Simulation summary

- VOTe in Pmn2₁, orthorhombic: RPBE DOS within ~0.2 eV of E_F 0.579 states/eV per atom, spin polarization near the Fermi level 44.41 %, maximum local spin moment 1.795 μ_B
- GeSi₃C₃Sn in Cm, monoclinic, +0.5% biaxial strain in the (100) plane: DFT (PBE) DOS within ~0.2 eV of E_F 0.128 states/eV per atom, energy relative to the unstrained structure 0.656 meV atom⁻¹, average of the two in-plane principal stresses (tension taken as positive) 1.626 GPa
- TiNbCN in P3m1, trigonal: LDA (VWN) DOS within ~0.2 eV of E_F 0.736 states/eV per atom, average band velocity magnitude at E_F 2.472 10⁵ m/s
- VSn2S6, sheet, -1% biaxial strain in its plane: DFT-LDA DOS within ~0.2 eV of E_F 0.450 states/eV per atom, spin polarization near the Fermi level 74.58 %, maximum local spin moment 0.860 μ_B
- TiWVC₂ in R3m, rhombohedral, +1.2% biaxial strain in the (0001) plane: r2SCAN meta-GGA DOS within ~0.2 eV of E_F 0.398 states/eV per atom, energy relative to the unstrained structure 4.764 meV atom⁻¹, average of the two in-plane principal stresses (tension taken as positive) 5.777 GPa
- Sb₂V₂P₃Cl₃ in Pmm2, orthorhombic, at 0.5 GPa: DFT (PBEsol) DOS within ~0.2 eV of E_F 0.682 states/eV per atom, spin polarization near the Fermi level 37.02 %, maximum local spin moment 1.673 μ_B
- delafossite PdCoO₂, -0.5% uniaxial strain along [11-20]: PW91 (remark: doubtful) DOS within ~0.2 eV of E_F 0.186 states/eV per atom
- Sc₂AgCu in P4mm, tetragonal, on the lattice of Ti2AgCu: AM05 DOS within ~0.2 eV of E_F 0.950 states/eV per atom, average band velocity magnitude at E_F 1.714 10⁵ m/s
- Rb₂WCl₆ in Fm3̄m, cubic, at 2 GPa: r2SCAN meta-GGA DOS within ~0.2 eV of E_F 1.103 states/eV per atom
- MoPI in P6̄m2, hexagonal, at 1.5 GPa: rev-vdW-DF2 DOS within ~0.2 eV of E_F 0.767 states/eV per atom
- ReAsF in P6̄m2, hexagonal, at 1 GPa: PBE+D3(BJ) DOS within ~0.2 eV of E_F 0.673 states/eV per atom
- Pt₂CuAl in P4/mmm, tetragonal, -0.5% biaxial strain in the (100) plane: DFT (PBE) DOS within ~0.2 eV of E_F 0.194 states/eV per atom, average band velocity magnitude at E_F 5.969 10⁵ m/s, energy relative to the unstrained structure 0.658 meV atom⁻¹, average of the two in-plane principal stresses (tension taken as positive) -1.457 GPa
- Ge₂In₂STe₄ in Cm, monoclinic, at 8 GPa: r²SCAN+rVV10 DOS within ~0.2 eV of E_F 0.266 states/eV per atom
- Pb₂ZrNbO₆ in Fm3̄m, cubic, +0.75% shear strain between [110] and [001]: AM05 DOS within ~0.2 eV of E_F 0.368 states/eV per atom
- ZrNb₃ in Cmmm, orthorhombic, +1.2% biaxial strain in the (001) plane: DFT (PBE) DOS within ~0.2 eV of E_F 1.586 states/eV per atom, average band velocity magnitude at E_F 3.553 10⁵ m/s
- MnFeAlSb in P21, +3% uniaxial strain along [001]: DFT (PBE) DOS within ~0.2 eV of E_F 0.794 states/eV per atom, spin polarization near the Fermi level -47.00 %, maximum local spin moment 2.492 μ_B, energy relative to the unstrained structure 5.668 meV atom⁻¹, uniaxial normal stress (compression negative) 3.910 GPa
- GeAl in Cmmm, orthorhombic: optB86b-vdW DOS within ~0.2 eV of E_F 0.452 states/eV per atom, average band velocity magnitude at E_F 13.40 10⁵ m/s
- Sr2TiNbSe6 in P4/mmm: DFT (PBE) (remark: doubtful) DOS within ~0.2 eV of E_F 0.395 states/eV per atom
- PtSn₄ in Ccce, orthorhombic, -0.75% biaxial strain in the (001) plane: DFT (PBEsol) DOS within ~0.2 eV of E_F 0.332 states/eV per atom, energy relative to the unstrained structure 1.012 meV atom⁻¹, average of the two in-plane principal stresses (tension taken as positive) -0.880 GPa
- NiAs-type MoN in P63/mmc, at 10 GPa: optB86b-vdW DOS within ~0.2 eV of E_F 0.463 states/eV per atom, average band velocity magnitude at E_F 7.001 10⁵ m/s
- CoPt₂NiGe₄ in Pm, monoclinic: WC DOS within ~0.2 eV of E_F 0.383 states/eV per atom
- Mg2Ni in I4/mcm: TPSS (remark: doubtful) DOS within ~0.2 eV of E_F 0.342 states/eV per atom
- NbW2S5Se, sheet, +1.5% uniaxial strain along a shortest lattice vector: rev-vdW-DF2 DOS within ~0.2 eV of E_F 0.326 states/eV per atom, energy relative to the unstrained structure 2.550 meV atom⁻¹, uniaxial stress as force per unit width (positive for tension) 1.796 N/m
- HfCo₂GeSi₄ in Pm, monoclinic: DFT (PBE) DOS within ~0.2 eV of E_F 0.446 states/eV per atom
- β-tin elemental silicon in I4₁/amd, tetragonal: PBEsol+D3 DOS within ~0.2 eV of E_F 0.355 states/eV per atom, average band velocity magnitude at E_F 12.57 10⁵ m/s
- breithauptite (nickel monoantimonide): DFT (PBE) DOS within ~0.2 eV of E_F 0.573 states/eV per atom, average band velocity magnitude at E_F 6.121 10⁵ m/s
- HfTi2VSi4 in Pmm2, at 8 GPa: r2SCAN meta-GGA DOS within ~0.2 eV of E_F 0.463 states/eV per atom
- NiCu in P4/nmm, tetragonal: DFT (PBEsol) DOS within ~0.2 eV of E_F 1.074 states/eV per atom, average band velocity magnitude at E_F 2.662 10⁵ m/s, spin polarization near the Fermi level -57.46 %, maximum local spin moment 0.403 μ_B
- Ga4Sb3As in P3m1: SCAN DOS within ~0.2 eV of E_F 0.030 states/eV per atom
- Bi₂Mn₂O₃Se₂ in I4/mmm, tetragonal, +3% uniaxial strain along [100]: r²SCAN+rVV10 (remark: not the ground state) DOS within ~0.2 eV of E_F 0.079 states/eV per atom, spin polarization near the Fermi level 45.60 %, maximum local spin moment 4.385 μ_B
- TaTeSe, sheet, on the lattice of MoTeSe: r2SCAN meta-GGA DOS within ~0.2 eV of E_F 0.912 states/eV per atom
- hcp elemental magnesium: AM05 DOS within ~0.2 eV of E_F 0.425 states/eV per atom, average band velocity magnitude at E_F 9.111 10⁵ m/s